r²SCAN on HSE06 geometries gives Ca_Hf-S_O in monoclinic HfO2 [#14] (charge -1, spin 1/2, on the O site with 3 Hf at a mean 2.08 Å, about C1 symmetry, nucleus: S with 2 O at 2.35 to 2.57 Å, 3 Hf at 2.43 to 2.75 Å and 1 Ca at 2.90 Å, part of the defect and with the most spin) (remark: this charge is never the stable one; the isotropic part lacks core polarization) a ³³S Fermi contact hyperfine coupling of 51.2 MHz and an anisotropic ³³S hyperfine parameter b (A∥ = a + 2b) of 60.3 MHz.